First-principles data

[r2SCAN ΔSCF on r2SCAN+rVV10 geometries] Pt(111), with a quarter layer of O in fcc hollows (2×2), surface Pt atom (bonded to 9 Pt, and to C of the adsorbate; 1.1 Å below the adsorbate-free surface's top heavy atom) beside the adsorbed product of the step Ru(dmbd)(CO)3 → Ru(dmbd)(CO)2* + CO* (dmbd = 2,3-dimethylbutadiene), coverage 0.94 per nm² (remark: its lab check passed, but had no case like this; the program warned about the relaxation's electronic state; the product may have lower forms): Pt 4f7/2 core-level binding energy relative to EF (calibrated against one experimental peak) = 72.32 eV, Pt 4f7/2 relative binding energy (substrate line set to zero) = 1.26 eV, initial-state contribution to the substrate-referenced platinum 4f7/2 binding-energy shift = 0.88 eV, final-state contribution to the Pt 4f7/2 core-level shift relative to the substrate peak = 0.38 eV